Simulation summary

Formula; Space group; Case; Theory; Remark; Result
monoclinic Ga₂O₃; -; Li-Zr pair (Li_Ga–Zr_Ga), energetically preferred configuration in each charge state; r²SCAN; "the supercell may bias an open shell's anisotropy; not checked against measurements"; "biaxial strain coefficient of the formation energy, (001) plane, tensile strain positive, charge state q = 0 -194 meV/%; dE_f/dε (uniaxial stress ∥ [100], tensile ε > 0, q = 0) -61 meV/%"
monoclinic O₂Zr; P2₁/c; Al-N pair (Al_Zr–N_O), energetically preferred configuration in each charge state; HSE; "the supercell may bias an open shell's anisotropy; not checked against measurements"; "biaxial strain coefficient of the formation energy ((001) plane, tensile strain positive) in charge state +3, Fermi energy at the valence-band maximum -27 meV/%; rate of change of formation energy with axial tensile strain, stress applied along [100] only, charge +3, electron chemical potential at the valence band maximum 12 meV/%"
monoclinic HfO₂; P2₁/c; Al-Nb pair (Al_Hf–Nb_Hf), energetically preferred configuration in each charge state; DD-r2SCAN; "the supercell may bias an open shell's anisotropy; not checked against measurements"; "biaxial strain coefficient of the formation energy ((001) plane, tensile strain positive) in charge state -1, Fermi energy at the valence-band maximum 211 meV/%; rate of change of formation energy with axial tensile strain, stress applied along [100] only, charge -1, electron chemical potential at the valence band maximum -10 meV/%"
N₂OSi₂; Cmc2₁; vanadium substituting for Si, energetically preferred configuration in each charge state; r²SCAN; "the supercell may bias an open shell's anisotropy; not checked against measurements"; "biaxial strain coefficient of the formation energy ((001) plane, tensile strain positive) in charge state -1, Fermi energy at the valence-band maximum -204 meV/%; rate of change of formation energy with axial tensile strain, stress applied along [100] only, charge -1, electron chemical potential at the valence band maximum -113 meV/%"
β-N₄Si₃; P6₃/m; Ti-H pair (Ti_Si–Hᵢ), energetically preferred configuration in each charge state; r²SCAN; "the supercell may bias an open shell's anisotropy; not checked against measurements"; "biaxial strain coefficient of the formation energy, (001) plane, tensile strain positive, charge state q = 0 -199 meV/%; strain derivative of the defect formation energy for uniaxial stress along [100] (tensile strain positive), charge state 0, minimum over defect orientations -128 meV/%; strain derivative of the defect formation energy for uniaxial stress along [100] (tensile strain positive), charge state 0, maximum over defect orientations 15 meV/%"
corundum (Al₂O₃); -; La-Si pair (La_Al–Si_Al), energetically preferred configuration in each charge state; DD-r2SCAN; "the pair may not be bound; the supercell may bias an open shell's anisotropy; not checked against measurements"; "biaxial strain coefficient of the formation energy ((001) plane, tensile strain positive) in charge state +2, Fermi energy at the valence-band maximum -356 meV/%; dE_f/dε for uniaxial stress ∥ [100] (ε > 0 in tension, q = +2, EF = E_VBM, min. over orientations) -163 meV/%; maximum strain derivative of the defect formation energy over orientations, uniaxial tension along [100], charge state +2, Fermi level at the VBM -98 meV/%"
rock-salt MgO; -; N-N pair (N_O–N_O), energetically preferred configuration in each charge state; r²SCAN; "the supercell may bias an open shell's anisotropy; not checked against measurements"; "minimum dE_f/dε over defect orientations for biaxial tensile strain in the (001) plane, q = +3, EF at the VBM -357 meV/%; maximum dE_f/dε over defect orientations for biaxial tensile strain in the (001) plane, q = +3, EF at the VBM -304 meV/%; dE_f/dε for uniaxial stress ∥ [110] (ε > 0 in tension, q = +3, EF = E_VBM, min. over orientations) -206 meV/%; maximum strain derivative of the defect formation energy over orientations, uniaxial tension along [110], charge state +3, Fermi level at the VBM -133 meV/%"
alpha-quartz GeO₂; -; Hf-vacancy pair (Hf_Ge–V_Ge), energetically preferred configuration in each charge state; DD-r2SCAN; "the supercell may bias an open shell's anisotropy; depends on the cell's size; not checked against measurements"; "biaxial strain coefficient of the formation energy ((001) plane, tensile strain positive) in charge state -1, Fermi energy at the valence-band maximum -44 meV/%; dE_f/dε for uniaxial stress ∥ [100] (ε > 0 in tension, q = -1, EF = E_VBM, min. over orientations) -113 meV/%; maximum strain derivative of the defect formation energy over orientations, uniaxial tension along [100], charge state -1, Fermi level at the VBM 87 meV/%"
rutile SnO2; P42/mnm; Ir on Sn's site, in its lowest form at each charge; r²SCAN; "the supercell may bias an open shell's anisotropy; not checked against measurements"; "biaxial strain coefficient of the formation energy ((001) plane, tensile strain positive) in charge state +1, Fermi energy at the valence-band maximum 106 meV/%; rate of change of formation energy with axial tensile strain, stress applied along [100] only, charge +1, electron chemical potential at the valence band maximum 21 meV/%"
bixbyite In₂O₃; -; Hf-O pair (Hf_In–Oᵢ), energetically preferred configuration in each charge state; HSE; "the pair may not be bound; the supercell may bias an open shell's anisotropy; not checked against measurements"; "minimum dE_f/dε over defect orientations for biaxial tensile strain in the (001) plane, q = +2, EF at the VBM -127 meV/%; maximum dE_f/dε over defect orientations for biaxial tensile strain in the (001) plane, q = +2, EF at the VBM -75 meV/%; dE_f/dε for uniaxial stress ∥ [110] (ε > 0 in tension, q = +2, EF = E_VBM, min. over orientations) -70 meV/%; maximum strain derivative of the defect formation energy over orientations, uniaxial tension along [110], charge state +2, Fermi level at the VBM -15 meV/%"
ordered Hf₀.₅Zr₀.₅O₂; Pc; La-Ti pair (La_Hf–Ti_Hf), ordered alloy, ground-state structure in each charge state; r²SCAN; "the pair may not be bound; the supercell may bias an open shell's anisotropy; not checked against measurements"; "biaxial strain coefficient of the formation energy ((001) plane, tensile strain positive) in charge state -2, Fermi energy at the valence-band maximum -226 meV/%; rate of change of formation energy with axial tensile strain, stress applied along [100] only, charge -2, electron chemical potential at the valence band maximum -30 meV/%"
ZB InP; -; N-vacancy pair (N_P–V_P), energetically preferred configuration in each charge state; HSE; -; "minimum dE_f/dε over defect orientations for biaxial tensile strain in the (001) plane, q = +3, EF at the VBM -49 meV/%; maximum dE_f/dε over defect orientations for biaxial tensile strain in the (001) plane, q = +3, EF at the VBM 4 meV/%; dE_f/dε for uniaxial stress ∥ [110] (ε > 0 in tension, q = +3, EF = E_VBM, min. over orientations) -44 meV/%; maximum strain derivative of the defect formation energy over orientations, uniaxial tension along [110], charge state +3, Fermi level at the VBM 3 meV/%"